Computed values

non-SCC DFTB (tight binding) predicts that cubic BN (+2% (001) biaxial strain, out-of-plane dimension fixed) has a reciprocal of the direction-averaged inverse hole effective mass of 0.641 mₑ, a total energy per atom referenced to zero strain of 10.70 meV/atom and an avg. in-plane stress (+ = tension) of 12.87 GPa.
PBEsol gives cubic K3Bi (remark: doubtful: the gap is so narrow that the bands may be inverted) a reciprocal of the direction-averaged inverse hole effective mass of 0.147 mₑ.